Within DFT (r2SCAN), the 155Gd Mössbauer effect in monoclinic Gd₄N₂Se₃ [C2/m] is found to have a mean isomer shift δ with respect to a source in SmPd₃ of 0.49 mm/s. Within r2SCAN+rVV10, the 155Gd Mössbauer effect in trigonal Cs₂Gd₂SeS₃ [P3m1] is found to have a mean isomer shift δ with respect to a source in SmPd₃ of 0.52 mm/s. Within DFT (r2SCAN), the 155Gd Mössbauer effect in orthorhombic Gd₃Co₃Ga [Cmcm] is found to have a mean isomer shift δ with respect to a source in SmPd₃ of 0.14 mm/s. Within DFT (r2SCAN), the 155Gd Mössbauer spectrum of Gd2MnSbO7 [Imma] is found to have a mean isomer shift δ with respect to a source in SmPd₃ of 0.56 mm/s. Within DFT (r2SCAN), the 155Gd Mössbauer effect in hexagonal Gd₂Tl [P6₃/mmc] is found to have a mean isomer shift δ with respect to a source in SmPd₃ of 0.32 mm/s. The 155Gd Mössbauer effect in triclinic Gd₂Mo₄O₁₅ [P1̄] was studied in DFT (r2SCAN), where its mean isomer shift δ with respect to a source in SmPd₃ equals 0.59 mm/s. Within DFT (r2SCAN), the 155Gd Mössbauer effect in Gd-211 (BaGd₂CuO₅) is found to have a mean isomer shift δ with respect to a source in SmPd₃ of 0.50 mm/s. Within DFT (r2SCAN), the 155Gd Mössbauer spectrum of Gd4TiO4Se4 [C2/m] is found to have a mean isomer shift δ with respect to a source in SmPd₃ of 0.54 mm/s. Within DFT (r2SCAN), the 155Gd Mössbauer effect in hexagonal Gd₂Ni₁₂As₇ [P6̄] is found to have a mean isomer shift δ with respect to a source in SmPd₃ of 0.61 mm/s. The 155Gd Mössbauer spectrum of Gd2Cu2O2TeSe [P4mm] was studied in DFT (r2SCAN), where its mean isomer shift δ with respect to a source in SmPd₃ equals 0.54 mm/s. Within r2SCAN+rVV10, the 155Gd Mössbauer effect in triclinic Gd₆NiCl₁₀ [P1̄] is found to have a mean isomer shift δ with respect to a source in SmPd₃ of 0.52 mm/s. Within DFT (r2SCAN), the 155Gd Mössbauer effect in triclinic Gd₂Ge₂O₇ [P1] is found to have a mean isomer shift δ with respect to a source in SmPd₃ of 0.57 mm/s. Within DFT (r2SCAN), the 155Gd Mössbauer effect in tetragonal Gd₉Bi₅O₅ [P4/n] is found to have a mean isomer shift δ with respect to a source in SmPd₃ of 0.57 mm/s. Within DFT (r2SCAN), the 155Gd Mössbauer spectrum of Gd5Pb3 [P63/mcm] is found to have a mean isomer shift δ with respect to a source in SmPd₃ of 0.44 mm/s. Within DFT (r2SCAN), the 155Gd Mössbauer effect in triclinic La₁₃Gd₃O₂₄ [P1] is found to have a mean isomer shift δ with respect to a source in SmPd₃ of 0.52 mm/s. The 155Gd Mössbauer spectrum of Gd2CoSn4 [Amm2] was studied in DFT (r2SCAN), where its mean isomer shift δ with respect to a source in SmPd₃ equals 0.65 mm/s. Within DFT (r2SCAN), the 155Gd Mössbauer spectrum of Gd2Au [Pnma] is found to have a mean isomer shift δ with respect to a source in SmPd₃ of 0.16 mm/s. Within DFT (r2SCAN), the 155Gd Mössbauer effect in trigonal Gd₂CuGa₃ [P3m1] is found to have a mean isomer shift δ with respect to a source in SmPd₃ of 0.45 mm/s.